MgPd2Au (C2/m)
functional: PET-OMAD-S (machine-learned potential)
V/N: 15.5 Å³ per atom

SrAuCuGe2 (I-4m2)
functional: HSE06 hybrid DFT
density of states N(E) averaged over approximately E_F ± 0.2 eV: 0.274 states/eV per atom
Hill-averaged shear modulus G_H: 41.60 GPa
Young's modulus E in the Hill approximation: 105.8 GPa
c11: 142.9 GPa
c12: 23.76 GPa
c13: 55.64 GPa

AuInAg2 (P4/mmm)
functional: r2SCAN meta-GGA
density of states N(E) averaged over approximately E_F ± 0.2 eV: 0.258 states/eV per atom
intraband plasma frequency ω_p (isotropic average): 7.866 eV
Drude plasma frequency for light polarized in the basal plane: 8.279 eV
Drude plasma frequency for light polarized along c: 6.967 eV
orientationally averaged ρλ figure of merit: 10.54 10⁻¹⁶ Ω m²
bulk resistivity × MFP, basal plane: 9.591 10⁻¹⁶ Ω m²

WMo3SSe7 (P3m1), at 4.5 GPa
functional: HSE06+D3(BJ)
V/N: 17.5 Å³ per atom

CaCu4Cd (F-43m), keeping the CaCu4In lattice
functional: HSE06 hybrid DFT
remark: without LO-TO splitting
highest-frequency Γ mode without LO–TO splitting: 229 cm^-1

AgYSn2 (P4/mmm)
functional: r²SCAN-L
remark: doubtful
average v_F: 6.298 10⁵ m/s

ordered In0.75Ga0.25Sb (Amm2)
functional: r2SCAN meta-GGA
remark: without LO-TO splitting
highest-frequency Γ mode without LO–TO splitting: 194 cm^-1

TeSe2 (C2)
functional: HSE06+D3(BJ)
calculated energy gap: 1.20 eV

RhRuAl2 (Fm-3m), keeping the RhCoAl2 lattice
functional: r2SCAN meta-GGA
mean distance to the closest neighbouring atom: 2.519 angstrom
mean distance between the ruthenium site and the 8 closest atoms: 2.519 angstrom

Ga5N4As (Imm2), keeping the Al5N4As lattice
functional: DFT (PBEsol)
remark: without LO-TO splitting
highest-frequency Γ mode without LO–TO splitting: 698 cm^-1

Ga4NP2Sb (P3m1)
functional: PET-OMat-S (machine-learned potential)
min. optical phonon freq. at Γ (imag. as negative): 42.14 cm^-1

Al6P3As2Sb (P3m1)
functional: r2SCAN meta-GGA
min. optical phonon freq. at Γ (imag. as negative): 45.31 cm^-1
orientation-averaged phonon thermal conductivity at room temperature: 33.84 W/(m K)
300 K lattice thermal conductivity (LTC) transverse to the c axis: 43.30 W/(m K)
mean κ_lat of the monoisotopic crystal at room temperature: 34.05 W/(m K)

ordered Mg0.25Hg0.25Zn0.5Se (I-42m)
functional: r2SCAN meta-GGA
electron band mass: 0.13 m0

Al2AsPSe8 (P1), keeping the Sc2AsPSe8 lattice
functional: r²SCAN+D3(BJ)
calculated E_g^dir: 1.155 eV

rhombohedral KIO3
functional: HSE06 hybrid DFT
calculated E_g^dir: 3.921 eV
experiment: KIO3 (P1): optical gap = 4.02 eV (single crystal, 298 K, optical absorption edge)

PtPdSn (C2/m)
functional: PBEsol+DMFT
maximum PM-phase persistent d-shell moment: 0.015 Bohr magnetons
largest equal-time local magnetic moment of any d shell: 0.689 Bohr magnetons
quasiparticle mass enhancement factor m*/m_b: 1.012

InGa3Al2As6 (Pmm2)
functional: PET-OMAD-S (machine-learned potential)
heat of formation: -0.32 eV/atom

RhPd3Zn4 (P4/mmm)
functional: HSE06 hybrid DFT
density of states N(E) averaged over approximately E_F ± 0.2 eV: 0.169 states/eV per atom

Zn2CdGe3As6 (C2)
functional: DFT (PBEsol)
density of states N(E) averaged over approximately E_F ± 0.4 eV: 0.134 states/eV per atom
Hill-averaged shear modulus G_H: 31.18 GPa
Young's modulus E in the Hill approximation: 80.63 GPa
highest zone-center phonon frequency of the computed cell: 270.7 cm^-1
mixing enthalpy with respect to P-4m2 ZnGeAs2 and P-4m2 CdGeAs2: 5.079 meV atom⁻¹
Poisson's ratio (Hill): 0.293

fergusonite LuNbO4 (C2/c), [100] axis strained uniaxially by +2.4%
functional: r2SCAN meta-GGA
V/N: 11.9 Å³ per atom

YAg2Zn2 (I4/mmm), (110) biaxial strain, ε = -2.4%
functional: HSE06 hybrid DFT
density of states N(E) averaged over approximately E_F ± 0.2 eV: 0.440 states/eV per atom
elastic strain energy: 11.34 meV atom⁻¹
mean in-plane stress (negative in compression): -3.908 GPa

Ta2NiIrPt2Zn2 (C222)
functional: r²SCAN+rVV10
V/N: 14.5 Å³ per atom

Hf2Si (I4/mcm)
functional: r2SCAN meta-GGA
length of lattice vector a: 6.559 angstrom
cell length c: 5.170 angstrom
crystallographic density D_x: 11.50 g/cc
mean distance to the closest neighbouring atom: 2.723 angstrom
mean interatomic distance between hafnium and its 15 nearest neighbouring atoms: 3.167 angstrom
experiment: a = 6.48, c = 5.21 Å (tetragonal), density = 11.49 g/cm³ (Al2Cu type)

Sr2PdLiN (P4/mmm)
functional: PET-MAD-S 1.6 (machine-learned potential)
heat of formation: -0.56 eV/atom